First-principles data

Within r2SCAN+D4, (CO₂)(Cl₂) (R3̄m) is found to have a computed minimum direct energy gap of 3.26 eV.
spinel ZnFeCrO₄ (Imma) was studied in r2SCANh, where its computed minimum direct energy gap equals 2.06 eV and its ρ equals 5.40 g/cm^3.
Within r2SCAN+rVV10, KBaAs (P6₃/mmc) is found to have a computed minimum direct energy gap of 1.08 eV.
Li₂S (Pnma) was studied in HSE06, where its computed minimum direct energy gap equals 5.18 eV.
CrPuO₆ (P4₂/m) was studied in r2SCAN+U, where its computed minimum direct energy gap equals 1.51 eV.
Within HSE06, ordered Rb₀.₅K₁.₅S (Pn3̄m) is found to have a computed minimum direct energy gap of 3.10 eV.
Within r2SCAN+U+rVV10, TlFeCl3 (C2/c) is found to have a computed minimum direct energy gap of 2.97 eV.
Tl₂Al₄Te₉ (P4/m) was studied in HSE06, where its computed minimum direct energy gap equals 1.76 eV.